ωB97M-V/SMD//B3LYP-D4 predicts that Ge(OH)3-H oxidation at the Ge-H bond (oxidant: AcOOH, solvent: water) (stepwise oxidative pathway, 1 M etchant, 3 added explicit waters) (remark: this method missed its lab check; the change with temperature is unreliable; B3LYP-D4 and ωB97M-V disagree, so the saddle may be misplaced; probably too high, as this functional overestimates saddles with a long O-O bond; ωB97M-V's barriers for Ge and SiGe are far above those from measured etch rates) has an overall free-energy barrier ΔG‡ (80 °C, largest climb from the reactants or any earlier minimum) of 146.6 kJ mol⁻¹ and a common logarithm of the transition-state theory (TST) rate per bond per second in 1 molar etchant at 80 °C of -8.8.